| compound | system | theory | remark | result |
|---|---|---|---|---|
| bare Ru(0001) | reaction Ti(NMe2)4 → C8H23N4Ti* + H* (by C-H scission; Ti(NMe2)4 = tetrakis(dimethylamido)titanium), 1.01 nm² cell | rev-vdW-DF2//r2SCAN+rVV10 | r2SCAN+rVV10 missed its lab check on barriers; crowded by its periodic images | transition-state energy relative to the adsorbed state 0.37 eV; ETS − E(separated reactants) -2.65 eV |
| dimer-reconstructed Si(100)-(2×1) surface with each dimer atom capped by one Cl | etch step (*Si)GeCl3 + HCl(g) → *SiH + GeCl4(g) (HCl breaking the last Ge-Si back bond; once the site has reacted with 2 Cl2; Ge in place of the reacting Si atom), cell area 1.18 nm² | HSE06-D3(BJ)//r2SCAN+rVV10 | r2SCAN+rVV10 missed its lab check on barriers; includes the strain of a crowded layer | energy barrier referenced to an intermediate 0.71 eV; transition-state energy vs. reactants at infinite separation 0.26 eV; energy barrier of the back reaction from the adsorbed products 2.63 eV |
| amorphous SiO2 with 4.1 OH per nm², carrying the product of Ru(chd)(CO)3 → Ru(chd)(CO)2* + CO | reaction Ru(chd)(CO)2* + H2 → RuH(CO)2(chd·H)*, 1.45 nm² cell | rev-vdW-DF2//r2SCAN+rVV10 | not checked against measurements; one patch of a glass that a learned potential made; the precursor's own reaction is doubtful; the slab has a lower form | transition-state energy relative to the adsorbed state 1.41 eV; ETS − E(separated reactants) 1.42 eV; E(adsorbed products) − E(separated reactants) -0.04 eV |
| AlN(101̄0) clean surface | reaction Si (adatom) + Al (top layer) → Si (top layer) + Al (adatom) (an adatom's exchange into the top layer), surface supercell of 1.23 nm² | RPBE//r2SCAN+rVV10 | not checked against measurements | reaction barrier 1.58 eV; ΔE‡_rev 1.43 eV |
| RuO₂ (110) surface, no adsorbates | etch step HCl(g) → Cl (on 1 Ru) + H (on 1 O) (HCl splitting its H-Cl bond, starting over Ru and O), cell area 1.18 nm² | r2SCAN+rVV10 | not checked against measurements; no saddle was found; r2SCAN+rVV10's magnetism here may be an artefact | Ea from the initial state of the path 0.00 eV |
| unpassivated, adsorbate-free Ge(001) surface, 2×1 | reaction SiH3CH3(g) → SiH2CH3* + H* (dissociative adsorption) at neighbouring atoms of two dimers in one row (bare Ge and bare Ge), surface supercell of 2.56 nm² | r2SCAN+rVV10 | this method missed its lab check on barriers | forward reaction barrier from the adsorbed state 0.63 eV; saddle-point energy relative to the separated reactants 0.15 eV; ΔE‡_rev 1.59 eV; overall reaction barrier, maximum energy rise from any state to a subsequent state 0.63 eV |
| methyl-terminated OSG (SiCOH) with Me/Si ≈ 0.67 (Si₂₇C₁₈O₄₅H₅₄ cell) | reaction Si-CH3 + HF → Si-F + CH4 of one molecule with one Si-CH3 bond, for the bond that gave the lowest TS in the search | r2SCAN on r2SCAN+rVV10 geometries | barely checked against measurements; the glass is a bond-switching model; probably about 0.2 eV too low, to judge by coupled cluster on molecules | activation energy Ea from the lowest-energy pre-reaction state at the bond 1.73 eV |
| AlN(0001), with NH2 on three in four of the top Al atoms and NH3 on the rest | reaction N-H* + Ru(EtCp)(NC4H4) → N-Ru(EtCp)* + pyrrole (Ru(EtCp)(NC4H4) = (ethylcyclopentadienyl)(pyrrolyl)ruthenium), 1.00 nm² cell | optB88-vdW//r2SCAN+rVV10 | r2SCAN+rVV10 missed its lab check on barriers; a higher saddle may lie on the way; other bonds change too; the polar slab has an unscreened field | transition-state energy relative to the adsorbed state 2.06 eV; ETS − E(separated reactants) 1.10 eV |